Calculated properties

cotunnite-type PbF2, (010) facet, 9.6 Å thin film / GGA-PBEsol / IP: 6.1 eV
W4Mo [R-3m, no. 166], niobium substitutional on molybdenum, 1 out of 7 / GGA-PBEsol / unit-cell parameter a: 4.460 Å / unit-cell parameter c: 13.65 Å / ⟨d⟩ from the doped site to its 8 NNs: 2.744 Å / relative variation of the volume per atom: 0.339 %
SnSiO4 [Cmmm, no. 65], (010) facet, 13.0 Å thin film / GGA-PBE / surface energy per unit area: 1.0 J m⁻²
InN [F-43m, no. 216], (110) facet, 3.6 Å thin film / HSEsol / calculated energy band gap: 2.0 eV [lab value: bulk InN (zincblende, F-43m): band gap = 0.61 eV (direct)]
SnHfGeSiO8 [Pm, no. 6] / GGA-PBEsol / calculated density: 6.982 g cm⁻³ / mean nearest-neighbour (NN) spacing: 1.902 Å / unit-cell parameter a: 4.521 Å / b-axis length: 3.015 Å / unit-cell parameter c: 9.178 Å / conventional unit cell angle β: 90.43 °
NbRuCuAl [Pmmm], neutral Cu vacancy, 32-atom cell, from the pure elements / MACE-MPA-0 (machine-learned potential) (remark: doubtful: it relaxed to a cell whose proportions differ from the given one's by over 8%) / formation energy E_f: 1.0 eV
WSSe [P-3m1, no. 164], nanosheet, 2L / optB88-vdW (remark: doubtful) / electron affinity: 3.5 eV
Ta2ZrN3 [P-6m2, no. 187], chlorine substitutional on nitrogen (site 3 of 4), 16.7% Cl-doped / GGA-PBEsol / unit-cell parameter a: 2.986 Å / unit-cell parameter c: 18.74 Å / ⟨d⟩ from the doped site to its 6 NNs: 2.735 Å / relative variation of the volume per atom: 8.528 %